Computed values

YFe2AsN (space group Cmcm, orthorhombic) was studied in r²SCAN, where its d_NN(Fe–N) equals 1.88 Å, its d_NN(Fe–As) equals 2.37 Å and its d_NN(Y–N) equals 2.55 Å.

Within r²SCAN, Cr3Pd12Zn (space group P4/mmm) is found to have a d_NN(Cr–Pd) of 2.74 Å, a Pd–Pd nearest-neighbor distance of 2.74 Å and a d_NN(Pd–Zn) of 2.74 Å.

LaScO2S (space group P4mm, tetragonal) was studied in GW (G0W0 from r2SCAN), where its quasiparticle weight at the valence band maximum equals 0.78 and its spectral weight of the quasiparticle peak at the CBM equals 0.80.

Na2IrAgH6 (space group P-3m1, trigonal) was studied in r2SCAN shifted to the HSE06 gap, where its index of refraction at 589 nm for light polarized perpendicular to the c-axis equals 1.89 and its refractive index at 589 nm for light polarized along c equals 2.13.

Pr4N2Se3 (space group C2/c, monoclinic) was studied in r²SCAN, where its enthalpy of formation equals -1.98 eV/atom.

Within r²SCAN, KAg2Be2F7 (space group R32, rhombohedral) is found to have a mean atoms-in-molecules (AIM) basin volume for K of 19.8 Å³, a mean atoms-in-molecules (AIM) basin volume for Ag of 17.5 Å³, a mean atoms-in-molecules (AIM) basin volume for Be of 1.3 Å³ and a mean atoms-in-molecules (AIM) basin volume for F of 14.6 Å³.

Within r2SCAN+U, LaCu3Co4O12 (space group Im-3) is found to have a distance to the convex hull of 31 meV/atom and a mass density of 6.80 g cm⁻³.

Within r²SCAN, BaMg4Ag (space group Pmma, orthorhombic) is found to have a g(E_F) of 0.66 per eV per atom.